Computed values

Task: estimate the r²SCAN with half a core hole result for an O atom (neighbours Ga at 1.89 Å (which has 5 O), In at 2.07 Å (6 O), In at 2.28 Å (6 O), In at 2.52 Å (6 O)) in amorphous InGaZnO4 (defect-free, quenched sample 1, 1 eV broadening, energy scale calibrated to ZnO's measured peak) (remark: such values missed their lab check; a learned potential made the glass).
Answer: rising-edge energy at 0.25 Mb in the O K-edge absorption spectrum 531.57 eV, centroid energy of the O K-edge absorption spectrum between 528 and 548 eV 538.72 eV, E_peak (O K-edge XAS, peak 1 of 3) 533.6 eV, photon energy of O K-edge absorption peak 2 of 3 537.2 eV and O K-edge absorption peak energy (3rd of 3 peaks) 541.2 eV